First-principles data

PBE0 run on BaY2SiO3N2 (Fmmm) finished: theoretical band gap = 3.76 eV
r2SCAN meta-GGA run on yttrium thorium nitride (Y7ThN8) (P4332, cubic) finished: density = 6.67 g/cm³, energy above competing phases = 0 meV/atom, cohesive energy = 6.51 eV/atom, states at Fermi level = 0.12 per eV per atom
r2SCAN meta-GGA run on calcium tungsten nitride (CaWN2) (P-6m2, hexagonal), (10-10) surface plane finished: surface energy = 2.33 J/m2
DFT (PBEsol) run on Ba2Ni7S2Sb8Sc8 (P-4m2, tetragonal) finished: volume = 20.6 Å³/atom
r2SCAN meta-GGA run on K3Pd8Hg intermetallic (R3m, rhombohedral), (11-20) surface plane finished: work function = 3.42 eV
r2SCAN meta-GGA run on Sc2CuAl intermetallic (Fm-3m, cubic) finished: density = 4.06 g/cm³, energy above competing phases = 41 meV/atom, cohesive energy = 4.23 eV/atom, states at Fermi level = 0.62 per eV per atom
evGW0 from r2SCAN run on Cl2FPZn3 (Pm, monoclinic) finished: least direct gap by evGW0 = 2.99 eV
HSE06 hybrid DFT run on F7PbSb (P-1, triclinic) finished: theoretical band gap = 5.64 eV
r2SCAN+rVV10 run on Cl4GeRb2 (Pnma, orthorhombic), (102) surface plane finished: surface energy = 0.24 J/m2
r2SCAN+rVV10 run on PtCu2Zn (P4/mmm) finished: shear modulus = 76 GPa, Young's modulus = 202 GPa
r2SCAN meta-GGA run on Ga2Ge2O7 (P21/c, monoclinic) finished: formation energy = -1.89 eV/atom
r2SCAN meta-GGA run on Sc2Tc intermetallic (I4/mmm, tetragonal), helium interstitial finished: binding energy of one added He atom = -1.53 eV, volume that one added He atom takes up = 6.4 Å³, change of the cell's net moment with one He atom added = 0.00 μB
r2SCAN meta-GGA run on Ta5Au6C4 (P-3m1), (0001) surface finished: surface energy = 1.10 J/m2
r2SCAN meta-GGA run on MgRu8Zn intermetallic (P2/m, monoclinic) finished: bulk modulus = 221 GPa
r2SCAN meta-GGA run on TlBiS2 (R-3m), (0001) surface finished: ionization potential = 4.42 eV
r2SCAN meta-GGA run on YThSi2 (C2/c) finished: bulk modulus = 94 GPa
r2SCAN meta-GGA run on BiScO3 (R3c) finished: formation energy = -2.54 eV/atom
r2SCAN+U run on Co2(TeO3)F2 (Pnma) finished: shear modulus = 44 GPa, Young's modulus = 111 GPa
r2SCAN meta-GGA run on calcium hafnium tin oxide (Ca3HfSnO7) (Cc, monoclinic) finished: density = 5.56 g/cm³, energy above competing phases = 29 meV/atom, cohesive energy = 6.07 eV/atom
r2SCAN meta-GGA run on LaC2 (I4/mcm) finished: magnetic moment = 0.00 μB/atom
r2SCAN meta-GGA run on manganese gallium chromium sulfide (Mn2GaCrS4) (P-3m1, trigonal) finished: density = 3.74 g/cm³, energy above competing phases = 149 meV/atom, cohesive energy = 3.93 eV/atom
r2SCAN+rVV10 run on InSSb (P3m1, trigonal) finished: magnetic moment = 0.00 μB/atom
r2SCAN meta-GGA run on beryllium zirconium telluride (Be18Zr19Te18) (Pmm2, orthorhombic), (001) surface plane (remark: on the Zr side of (001), next to Zr) finished: barrier to splitting gaseous CH4 in r2SCAN = 0.37 eV, barrier to splitting adsorbed CH4 in r2SCAN = 0.63 eV, transition-state energy for splitting CH4 in r2SCAN = 0.37 eV, energy of CH4's fragments side by side in r2SCAN = -0.79 eV
HSEsol run on Ba24In15P32Sb (P1, triclinic) finished: formation energy = -0.93 eV/atom
r2SCANh run on C4N8O12SeTeY12 (P2/m, monoclinic) finished: volume = 15.0 Å³/atom
r2SCAN+rVV10 run on MnSb10Te7 (P-3m1, trigonal) finished: bulk modulus = 40 GPa
r2SCAN meta-GGA run on MgTiPt2 intermetallic (Pmmn, orthorhombic), (102) surface plane finished: surface energy = 1.65 J/m2
r2SCAN+rVV10 run on Ag2Al2PbS8Sn3 (P21/c, monoclinic) finished: bulk modulus = 42 GPa
r2SCAN meta-GGA run on MgNiCuSn intermetallic (F-43m, cubic), (110) surface plane (remark: on (110), nearest to Ni) finished: barrier to splitting gaseous H2 in r2SCAN = 0.19 eV
the study of adsorption in HSE06 (starting from r2SCAN's structures) run on cobalt scandium chromium oxide (CoScCrO4) (Imma, orthorhombic), (110) surface plane, slab: large finished: adsorption energy of CO by HSE06 = -0.61 eV
r2SCAN meta-GGA run on Ir5Pd2 intermetallic (R-3m, rhombohedral), (0001) surface plane finished: surface energy = 1.54 J/m2
derived from HSE06, and from the study of a defect (r2SCAN, against HSE06's band edges) run on Ruddlesden-Popper strontium orthotitanate, sodium-on-strontium substitution finished: distance of the dopant's acceptor level from the nearer band edge = 0.82 eV